Computed values

Q: What does DD-PBE0 on HSE06 geometries give for technetium on the hafnium site in m-HfO$_{2}$ (charge 0, spin 3/2, about C1 symmetry, nucleus: O with 1 Tc at 1.97 Å and 2 Hf at 2.08 to 2.09 Å, 1.97 Å from the atom with the most spin)?
A: The ¹⁷O hyperfine coupling (A_xx + A_yy + A_zz)/3 is -1.10 MHz, the axial component of the ¹⁷O hyperfine tensor, (A∥ − A_iso)/2 is 2.93 MHz, the ¹⁷O NQCC is -3.15 MHz and the atomic spin population (Voronoi partitioning) is 0.074 electrons.

Task: estimate the DD-PBE0 on HSE06 geometries result for a pair made of germanium on the aluminum site and chlorine on the oxygen site (Ge(Al)–Cl(O)) in sapphire (aluminum(III) oxide) (charge -1, spin 1/2, about C1 symmetry, nucleus: O with 3 Al at 1.78 to 1.88 Å, 2.87 Å from the atom with the most spin).
Answer: ¹⁷O hyperfine coupling (A_xx + A_yy + A_zz)/3 -12.2 MHz, axial component of the ¹⁷O hyperfine tensor, (A∥ − A_iso)/2 -2.82 MHz, ¹⁷O NQCC 3.66 MHz and atomic spin population (Voronoi partitioning) 0.030 electrons

Task: estimate the HSE06 hybrid DFT result for manganese on the hafnium site (Mn(Hf)) in ordered Hf₀.₅Zr₀.₅O₂ in No. 7 (polar orthorhombic phase, Hf and Zr in alternate (001) planes, charge +1, spin 2, about C1 symmetry, nucleus: O with 1 Mn at 1.87 Å and 2 Zr at 2.07 to 2.22 Å, 1.87 Å from the atom with the most spin) (remark: a state with opposed spins is lower; the ground state is unsure).
Answer: ¹⁷O hyperfine coupling (A_xx + A_yy + A_zz)/3 -0.78 MHz, axial component of the ¹⁷O hyperfine tensor, (A∥ − A_iso)/2 3.28 MHz, ¹⁷O NQCC -4.94 MHz, electric field gradient asymmetry parameter 0.53, atomic spin population (Voronoi partitioning) 0.005 electrons and local p-channel spin population (PAW-sphere projection) -0.008 electrons

Q: What does r²SCAN on HSE06 geometries give for rhenium on the silicon site (Re(Si)) in quartz (silicon(IV) oxide) in No. 154 (charge +1, spin 1, about C2 symmetry, nucleus: O with 1 Si at 1.66 Å and 1 Re at 1.83 Å, 1.83 Å from the atom with the most spin, mean of 2 alike) (remark: in a test radical the isotropic part was over 25% off the all-electron value)?
A: The ¹⁷O hyperfine coupling (A_xx + A_yy + A_zz)/3 is -12.6 MHz and the axial component of the ¹⁷O hyperfine tensor, (A∥ − A_iso)/2 is 7.21 MHz.